DFT results

CaAg11Al (C2/m) / r²SCAN / reflectance at 450 nm: 77 % / reflectance at 550 nm: 82 % / reflectance at 633 nm: 83 % / reflectance at 650 nm: 84 %
CuZnAl2 (R-3m) / r²SCAN / reflectance at 450 nm: 73 % / reflectance at 550 nm: 75 % / reflectance at 633 nm: 79 % / reflectance at 650 nm: 80 %